[DFT-r2SCAN] Ba₃Sc(CO₃)F₇(010) in Cmcm, terminated by a half layer of F over C, from the bulk band edges: electron affinity χ = 2.36 eV
[DFT-r2SCAN] cubic ZrO₂(331), terminated by O over Zr, from the bulk band edges: electron affinity χ = 2.31 eV [expt.: ZrO2 (phase not stated): electron affinity 2.07 eV]
[DFT-r2SCAN] RbO₃ (rubidium oxide) in P2₁/c, (001) slab, terminated by O over O and Rb, from the bulk band edges: electron affinity χ = 3.74 eV
[DFT-r2SCAN] Ba₂CaV₂O₈ (barium calcium vanadium oxide) in R-3m, (01-15) slab, terminated by O over 2 O, O and Ba₂CaV₂, from the bulk band edges: electron affinity χ = 2.50 eV
[DFT-HSE06] CaTiO₃ (calcium titanium oxide) in Cmcm, (110) slab, terminated by 2 O over O, from the bulk band edges: electron affinity χ = 3.62 eV
[DFT-HSE06] BaSnSiSe4 in P21/m, (10-1) surface, ending in Sn over Se, from the bulk band edges: electron affinity χ = 2.67 eV
[DFT-r2SCAN] SnP4O12 in Pbcn, (010) surface, ending in SnP2O4 over 2 O, from the bulk band edges: electron affinity χ = 4.22 eV
[DFT-HSE06] Zn2Sn2SbAs3 in C2, (100) surface, ending in half a plane of As over ZnSn, from the bulk band edges: electron affinity χ = 4.50 eV
[DFT-HSE06] Mn2HfWO8 in Cmmm, (010) surface, ending in 2 O over Mn2HfWO4, from the bulk band edges: electron affinity χ = 5.10 eV
[DFT-HSE06] monoclinic MnSO₃·3H₂O(001), terminated by a half layer of H over a half layer of H and O, from the bulk band edges: electron affinity χ = 0.04 eV
[DFT-HSE06] 15R-ZnS(10-14), terminated by Zn over S, from the bulk band edges: electron affinity χ = 3.20 eV [expt.: ZnS (zincblende, F-43m): electron affinity 3.9 eV]
[DFT-HSE06] Sr(OH)2 in Pnma, (100) surface, ending in H over H and O, from the bulk band edges: electron affinity χ = 0.06 eV